Q: What does PBE give for substitutional Ag (Ag(Pd)) in face-centered cubic Pd (substitution level 1/27)?
A: The lattice parameter a is 3.946 Å, the average of the 12 shortest interatomic distances from the doping site is 2.797 Å and the relative change in volume per atom is 0.532 %.

Q: What does r2SCAN+D3(BJ) give for Sb₄S₃Se₃ (Pm)?
A: The lattice parameter a is 11.34 Å, the lattice parameter b is 3.912 Å, the unit-cell parameter c is 11.77 Å and the interaxial angle β in the conventional cell is 90.99 degrees.

Task: estimate the PBEsol result for C incorporated on the Ge sublattice (C(Ge)) (site 1 of 2) in SnGeTe₂ (R3m) (substitution level 1/8).
Answer: lattice parameter a 4.274 Å, unit-cell parameter c 42.83 Å, average of the 6 shortest interatomic distances from the doping site 2.874 Å and relative change in volume per atom -1.465 %

Q: What does PBEsol give for Se incorporated on the N sublattice (Se(N)) in TaNbN (P3m1) (substitution level 1/9)?
A: The lattice parameter a is 3.132 Å, the unit-cell parameter c is 4.891 Å, the average of the 6 shortest interatomic distances from the doping site is 2.448 Å and the relative change in volume per atom is 3.929 %.